Calculated properties

- Cu2SnGeO6 (space group Pmm2): r2SCAN+D3(BJ) (remark: not the ground state; doubtful: the cell and its end members may not have kept one structure) mixing energy relative to CuGeO3 and CuSnO3 in the Pmma structure 32.05 meV per atom